tetragonal O1 Po1 Sr2 (P4/nmm), +1.5% [001]/[110] shear strain by GGA-PBEsol -> lowest optical phonon at the zone centre (negative if imaginary) 38.95 cm⁻¹, mean electronic relative permittivity 6.082, long-wavelength refractive index (mean over directions) 2.466
Ti4SiN3 (R-3m) by r²SCAN -> volume 11.0 Å³/atom
trigonal Ag2 La1 Sb2 Sr1 (P-3m1) by r²SCAN -> lowest optical phonon at the zone centre (negative if imaginary) 57.87 cm⁻¹
monoclinic C1 Mo1 N1 Ti1 (P2/m) by HISS -> volume 9.6 Å³/atom
monoclinic As1 Bi2 P1 Sc4 (P2/m), +1.8% [010]/[001] shear strain by r²SCAN -> density of states within about 0.2 eV of the Fermi level 0.221 states/eV per atom, energy relative to the unstrained cell 1.171 meV/atom, shear stress 0.888 GPa
LaCuGa2Al4 (P4/mmm), on the lattice of LaAuGa2Al4 by r2SCAN+SOC -> density of states within about 0.2 eV of the Fermi level 0.237 states/eV per atom
monoclinic Br1 Cl1 H2 K4 (P2/m) by GGA-PBEsol -> lowest optical phonon at the zone centre (negative if imaginary) 55.50 cm⁻¹, mean electronic relative permittivity 2.659, long-wavelength refractive index (mean over directions) 1.631
Ir2InGa (P4/mmm) by mBEEF -> energy of formation -0.26 eV/atom